Compound, Space group, Theory, Result
K2LiRhCl6, C2/m, r2SCAN+rVV10, atomic volume 23.5 Å^3/atom
KLiO2, "C2, #5", DFT-r2SCAN, theoretical band gap 2.54 eV
Ba3P14, "P-1, #2", r2SCAN+rVV10, E_f -0.55 eV atom⁻¹
LiMn2AgAs2, "P4222, #93", DFT-r2SCAN, atomic volume 18.6 Å^3/atom
NaV3O8, P21/m, r2SCAN+U, theoretical E_g (direct) 2.35 eV
Cs3Tl2Cl5, "P4/mmm, #123", DFT-HSE06, theoretical band gap 3.82 eV
Li2InIO6, "R3, #146", DFT-PBE, E_f -1.17 eV atom⁻¹
LaAl, "Cmcm, #63", DFT-r2SCAN, magnetization M 0.00 μB/atom